Computed values

optB88-vdW predicts that Ti2Pd3Te8Se2 (space group P3m1, trigonal) has a density of states within about 0.4 eV of the Fermi level of 0.626 states/eV per atom.

vdW-DF-C09 predicts that Sc_Hf in HfCrAl4 (space group Pmma, orthorhombic) (12.5% Sc) has a density of states within about 0.4 eV of the Fermi level of 0.570 states/eV per atom, a spin polarisation near the Fermi level of -8.81 %, a net spin moment of the cell of 8.732 μB and a largest spin moment on one atom of 1.335 μB.

LAK gives neutral Pt_Sn in Ta6PtSn (space group Pm-3, cubic) (32-atom cell) a density of states within about 0.4 eV of the Fermi level of 0.870 states/eV per atom.

HSE gives Ag_Ir (next to 4 Ir and 4 Ni) in La2Ir5Ni5 (space group Pmmm, orthorhombic) (10% Ag) a density of states within about 0.4 eV of the Fermi level of 0.559 states/eV per atom.

r²SCAN gives Ba3ScZr2O9 (space group P-3m1, trigonal) a density of states within about 0.4 eV of the Fermi level of 0.606 states/eV per atom.

HSE predicts that Hf_Ba in BaLaTi2O5 (space group P4/mmm, tetragonal) (1 in 4) has a density of states within about 0.4 eV of the Fermi level of 0.324 states/eV per atom.

v2-sregTM gives Pt_Ir in Ca2La2Ir (space group P2/m, monoclinic) (1 in 6) a density of states within about 0.4 eV of the Fermi level of 1.011 states/eV per atom.

GGA-PBEsol gives neutral N_i in Ti5Ru4Cu (space group P4/m, tetragonal) (30-atom cell) a density of states within about 0.4 eV of the Fermi level of 0.556 states/eV per atom.

HSE gives Mg_Hf (4-fold site) in Hf3Si2 (space group P4/mbm, tetragonal) (1 in 24) a density of states within about 0.4 eV of the Fermi level of 0.471 states/eV per atom.

PBEsol+SOC predicts that L12 PdCu3 (space group Pm-3m) has a density of states within about 0.4 eV of the Fermi level of 0.398 states/eV per atom.

GGA-PBEsol gives As_Ge (next to 2 Ge and 8 Ti) in Ti4TaGe3 (space group C2/c, monoclinic) (1 in 12) (remark: doubtful: it relaxed to a cell whose proportions differ from the given one's by over 8%) a density of states within about 0.4 eV of the Fermi level of 0.834 states/eV per atom.

GGA-PBEsol predicts that Hg2Sb2O7 pyrochlore has a density of states within about 0.4 eV of the Fermi level of 0.250 states/eV per atom.